Computed values

crystal  symmetry  system  theory  result
BaPd2In  P63/mmc, #194  -  r²SCAN  mean Bader charge (Ba) 1.27 e; mean Bader charge (Pd) -0.76 e; mean Bader charge (In) 0.25 e
Ba8AgZn2  C2/m, #12  -  r²SCAN  density 4.49 g/cm³
orthorhombic copper(II) tantalate  Pmmm, #47  -  r²SCAN  bulk over shear modulus 1.89; longitudinal sound speed 6.38 km/s; transverse sound speed 3.55 km/s; mean sound speed 3.95 km/s; Debye temperature 517 K; minimum lattice thermal conductivity 1.4 W/(m K)
Rh6Al5Si  Immm, #71  -  r²SCAN  interband ε2 (0.5 eV) 24; interband ε2 (0.75 eV) 20; interband ε2 (1 eV) 19; interband ε2 (1.25 eV) 17; interband ε2 (1.5 eV) 15; interband ε2 (2 eV) 12
Ti5Mo  P-1, #2  -  r²SCAN  field gradient Vzz (Mo) -6.88 ×10²¹ V/m²; field gradient's asymmetry (Mo) 0.11; quadrupole coupling size (Mo) 3.66 MHz; highest NQR line (Mo) 1.09 MHz
BiCo3O8  C2/m, #12  -  r2SCAN+U  mean electron effective mass 1.40 m_e
RbZnNpS3  Cmcm, #63  Np-237 Moessbauer spectrometry  r2SCAN+rVV10  isomer shift against NpAl2 (Np) 23 mm/s
Y8CuGe5  I-4, #82  -  r²SCAN  plasma frequency 1.29 eV; rms Fermi velocity 1.98 ×10⁵ m/s; resistivity times mean free path 67.9 ×10⁻¹⁶ Ω m²; lowest plasma frequency 1.09 eV; highest plasma frequency 1.37 eV; resistivity times mean free path along best axis 58.6 ×10⁻¹⁶ Ω m²